According to HSE06-D3(BJ)//r2SCAN+rVV10, the reaction Mo(CO)6 → Mo(CO)5* + CO on aminated monoclinic HfO2(001), with 3.8 bridging NH2 and 3.8 bridging OH per nm² (1.06 nm² cell) (remark: not checked against measurements; the slab has a lower form) has an E(adsorbed products) − E(separated reactants) of -0.02 eV, a net reaction energy with reactants and products at infinite separation of 0.17 eV and a desorption energy E_des of the gas-phase product of 0.19 eV.